(2×1)-reconstructed Si(100) surface with each dimer atom capped by a single H, band of the umbrella of CH3 bonded to C (6 modes per cell) at the reacting site after the step Si-H* + Mo(NtBu)2(NMe2)2 → Si-Mo(NtBu)2(NMe2)* + HNMe2, supercell cross-section 1.2 nm² by rev-vdW-DF2 (remark: not checked against measurements; the product may have lower forms) -> infrared intensity (per cell, field normal to the surface) 8.6 km/mol
α-cristobalite SiO2(101) slab bearing 4.9 single silanols (≡Si-OH) per square nanometer of surface, band of the C-C stretch of CH bonded to two C and Hf (the lower in wavenumber of 2 such; one mode per cell) at the reacting site before the step O-Hf(C5H5)(NMe2)(OH)* + H2O → O-Hf(C5H5)(OH)2* + HNMe2 (earlier: HfCp(NMe2)3 binds at O-H and loses NMe2 as HNMe2, then H2O replaces the grafted group's NMe2 with OH, releasing HNMe2), supercell cross-section 1.6 nm² by r²SCAN+rVV10 (remark: not checked against measurements) -> infrared intensity (per cell, field normal to the surface) 0.1 km/mol